Formula  System  Method  Remark  Highest occupied energy level vs. that of the ferroelectric Pca2_1 film, aligned on the anions [eV]  Conduction band edge relative to that of the polar Pca21 film, with levels aligned at the anions [eV]
Hf₀.₅Zr₀.₅O₂ + 6.25 at.% Ce (cation basis), orthorhombic Pbca, antipolar  clamped to the polar phase's (001) plane at 0% biaxial strain, in its own lowest orientation, one quasi-random Hf15Zr15Ce2O64 cell  HSE06 on r2SCAN+rVV10 geometries  not checked against measurements  -0.12  0.04